Computed values

Formula  Space group  System  Functional  Theoretical bandgap energy [eV]
Hf3CN2  P2/m  +3% biaxial strain in the (100) plane  DFT-PBE  0.00
Mg$_{5}$Se$_{2}$Te$_{3}$  C2/m, monoclinic  +1.12% shear strain between [100] and [010]  PBE0  2.16
Ti$_{3}$CN$_{2}$  P-3m1, trigonal  +1.5% biaxial strain in the (11-20) plane  DFT-PBE  0.00
hafnium zirconium titanium nitride HfZr$_{2}$TiN$_{4}$  Pmm2, orthorhombic  +2% biaxial strain in the (001) plane, other dimensions held  DFT-PBEsol  0.00